Calculations on a Zn atom (bonded to 4 O; 3.28 Å from the defect) at an O vacancy (charge +2; the missing O was bonded to 1 In, 1 Ga and 1 Zn; nearest metals In at 2.6 Å, Zn at 2.7 Å, Zn at 2.8 Å, Ga at 2.9 Å and In at 3.1 Å) in amorphous InGaZnO4 (cooled at 270 K/ps) with r2SCAN meta-GGA (remark: such values missed their lab check; a learned potential made the glass; includes a lasting rearrangement of the glass) yield a ⁶⁷Zn C_Q of 33.0 MHz and a quadrupolar asymmetry parameter ηQ of 0.61.